Calculations on bismuthinite (Bi2S3) (space group Pnma) (on the r2SCAN+rVV10 structure) with GGA-PBEsol (remark: on the structure from r²SCAN+rVV10, of the electrons alone, at long wavelengths) yield a refractive index of 3.74 and a birefringence of 0.557.
With GGA-PBEsol, we obtain for rock-salt PbTe (space group No. 225) (structure relaxed with r2SCAN+rVV10) (remark: on the structure from r²SCAN+rVV10, of the electrons alone, at long wavelengths) a refractive index of 5.41 and a birefringence of 0.000. Measurements on it find a refractive index of 5.5 (infrared).
Calculations on cubic TiSrO₃ (space group No. 221) with GGA-PBEsol (remark: of the electrons alone, at long wavelengths) yield a refractive index of 2.51 and a birefringence of 0.000. Experimentally, it has a refractive index of 2.41 (cubic, 298 K). Experimentally, TiSrO3 (phase not stated) has a size of the birefringence of 0.001 (single crystal, 99% 18O-substituted, ferroelectric, approximate low-temperature maximum, zero field, rotating analyzer).
With PBEsol+U, we obtain for trirutile Ta₂NiO₆ (remark: of the electrons alone, at long wavelengths, on the crystal relaxed again in that, with a U of 6.2 eV on Ni) a refractive index of 2.38 and a birefringence of 0.113.
With revPBE, we obtain for langasite-type TaGa₃Sr₃Si₂O₁₄ (remark: of the electrons alone, at long wavelengths) a refractive index of 1.84 and a birefringence of 0.0668.
With HSE06, we obtain for spinel Cr₂CdS₄ (space group No. 227) (using the r²SCAN-D3 relaxed structure) (remark: on the structure from r²SCAN+D3, of the electrons alone, at long wavelengths) a refractive index of 2.71 and a birefringence of 0.000. Experimentally, it has a refractive index of 2.97 (polycrystal, at 1500 nm, hot-pressed).
With BLYP, we obtain for tetragonal spinel NbZnLiO₄ (remark: of the electrons alone, at long wavelengths) a refractive index of 2.11 and a birefringence of 0.0660.
Calculations on Be2SiO4 (space group R-3) with r²SCAN+D3 (remark: of the electrons alone, at long wavelengths) yield a refractive index of 1.66 and a birefringence of 0.0143. Measurements on it find a refractive index of 1.65 (phenacite, at 589 nm, birefringent) and a size of the birefringence of 0.016 (phenakite, single crystal, at 589 nm).
Calculations on thenardite (Na2SO4) (space group Fddd) (on the r2SCAN structure) with r²SCAN with independent particles and HSE06's gap, at 589 nm yield a refractive index of 1.52 and a birefringence of 0.0125. As measured, it has a refractive index of 1.477 (thenardite, at 589 nm) and a size of the birefringence of 0.015 (thenardite, single crystal, at 589 nm).
With B3LYP, we obtain for Sr2YNbO6 (space group P21/c) (remark: of the electrons alone, at long wavelengths) a refractive index of 2.00 and a birefringence of 0.00936.
Calculations on rock-salt SrS (space group Fm-3m) with r²SCAN+rVV10 (remark: of the electrons alone, at long wavelengths) yield a refractive index of 2.08 and a birefringence of 0.000. As measured, SrS (Fm-3m) has a refractive index of 2.107 (B1, at 589 nm).
Calculations on Ca2Mg5Si8O22(OH)2 (space group C2/m) with revPBE (remark: of the electrons alone, at long wavelengths) yield a refractive index of 1.64 and a birefringence of 0.0397. In experiments on Ca2Mg5Si8O22(OH)2 (C2/m), the refractive index is 1.616 (tremolite, single crystal, at 589 nm, single listed index) and the size of the birefringence is 0.028 (tremolite, single crystal, at 589 nm, maximum birefringence).